non-crystalline In-Zn oxide of metal composition In:Zn = 5:1, In atom (bonded to 5 O; 2.74 Å from the defect) at an O vacancy holding two H (charge +2; as one H on metal and a hydroxyl; the missing O was bonded to 3 In; nearest metals In at 2.0 Å, In at 2.1 Å, In at 2.3 Å, Zn at 3.4 Å and In at 3.6 Å) | LAK on r2SCAN geometries (remark: such values missed their lab check, which had only other elements; a learned potential made the glass) | C_Q (e²qQ/h) of ¹¹⁵In -131 MHz
non-crystalline In-Ga oxide of metal composition In:Ga = 1:1, In atom (bonded to 5 O; 3.85 Å from the defect) at interstitial H (charge -1; as a hydroxyl; nearest metals In at 2.4 Å, Ga at 2.6 Å, In at 2.8 Å, Ga at 3.1 Å and Ga at 3.3 Å) | HSE06 on r2SCAN geometries (remark: such values missed their lab check, which had only other elements; a learned potential made the glass; metals trap two of the electrons, and in HSE06 such forms are almost never as stable as charge +1) | C_Q (e²qQ/h) of ¹¹⁵In 202 MHz
amorphous In-Ga oxide (In:Ga = 2:1), In atom (bonded to 5 O; 3.80 Å from the defect) at interstitial H (charge -1; as H on metal; nearest metals In at 1.8 Å, In at 1.8 Å, Ga at 3.0 Å, Ga at 3.1 Å and In at 3.3 Å) | HSE06 on r2SCAN geometries (remark: such values missed their lab check, which had only other elements; a learned potential made the glass; usually not the lowest form at this charge; the sign means little, as η is near 1) | C_Q (e²qQ/h) of ¹¹⁵In -300 MHz
amorphous In-Ga-Zn oxide (In:Ga:Zn = 3:2:1), In atom (bonded to 5 O; 3.95 Å from the defect) at an O vacancy with one H 6.8 Å away (charge +1; as H on metal; the missing O was bonded to 2 In, 1 Ga and 1 Zn; the metals nearest to the vacant site are Zn at 1.9 Å, In at 1.9 Å, Ga at 2.3 Å, In at 2.5 Å and In at 3.4 Å) | HSE06 on r2SCAN geometries (remark: such values missed their lab check, which had only other elements; a learned potential made the glass; includes a lasting rearrangement of the glass) | C_Q (e²qQ/h) of ¹¹⁵In -167 MHz
amorphous In-Ga-Zn-O (In:Ga:Zn = 10:1:1), In atom (neighbours O at 2.12, 2.13, 2.19, 2.28 and 2.35 Å; H at 1.90 Å; nearest metal In at 3.30 Å; 1.9 Å from the defect) at an O vacancy with one H 2.1 Å away (charge -1; as H on metal; the missing O was bonded to 3 In and 1 Zn; the metals nearest to the vacant site are In at 1.6 Å, In at 1.8 Å, Zn at 2.4 Å, In at 2.8 Å and In at 3.5 Å) | LAK on r2SCAN geometries (remark: such values missed their lab check, which had only other elements; a learned potential made the glass; it may ionize in a larger cell; metals trap two of the electrons, and in HSE06 such forms are almost never as stable as charge +1) | C_Q (e²qQ/h) of ¹¹⁵In 67 MHz | asymmetry parameter η of the electric field gradient tensor 0.78
non-crystalline In-Zn oxide of metal composition In:Zn = 2:1, In atom (bonded to 6 O; 3.86 Å from the defect) at an O vacancy (charge +2; the missing O was bonded to 4 In; nearest metals In at 2.1 Å, In at 2.3 Å, In at 2.5 Å, In at 2.6 Å and In at 3.3 Å) | DFT (r2SCAN) (remark: such values missed their lab check, which had only other elements; a learned potential made the glass; the sign means little, as η is near 1) | C_Q (e²qQ/h) of ¹¹⁵In 195 MHz | asymmetry parameter η of the electric field gradient tensor 0.91
non-crystalline In-Ga oxide of metal composition In:Ga = 3:1, In atom (bonded to 6 O at 2.10 to 2.46 Å), quenched, defect-free, sample ID 5 | LAK on r2SCAN geometries (remark: such values missed their lab check, which had only other elements; a learned potential made the glass; the sign means little, as η is near 1) | C_Q (e²qQ/h) of ¹¹⁵In 197 MHz
amorphous In-Ga-Zn-O (In:Ga:Zn = 2:3:1), In atom (neighbours O at 2.13, 2.14, 2.16, 2.19, 2.19 and 2.62 Å; nearest metal Ga at 3.04 Å; 1.94 Å from the defect) at an O vacancy (charge +2; the missing O was bonded to 1 In and 2 Ga; nearest metals In at 1.9 Å, Ga at 2.5 Å, Ga at 2.6 Å, Ga at 3.0 Å and Ga at 3.3 Å) | HSE06 on r2SCAN geometries (remark: such values missed their lab check, which had only other elements; a learned potential made the glass) | C_Q (e²qQ/h) of ¹¹⁵In 325 MHz | asymmetry parameter η of the electric field gradient tensor 0.25